Computed values

AgCuCdSiTe₄ (103) (space group I4̄), Te-terminated, with Si beneath, from the bulk band edges by r²SCAN+rVV10 => IP 4.99 eV